{"formula": "gaseous SbH2(NCO)", "case": "name: dihydrido(isocyanato)antimony", "xc": "binary-encounter-Bethe (BEB) theory on G0W0 levels//ωB97X-D3(BJ)", "remark": "not checked against measurements", "⟨σ_ion v⟩ for Maxwellian electrons at kT_e = 2 eV [m³/s]": 2.4e-16, "⟨σ_ion v⟩ for Maxwellian electrons at kT_e = 3 eV [m³/s]": 2e-15, "⟨σ_ion v⟩ for Maxwellian electrons at kT_e = 5 eV [m³/s]": 1.3e-14, "⟨σ_ion v⟩ for Maxwellian electrons at kT_e = 10 eV [m³/s]": 6.8e-14}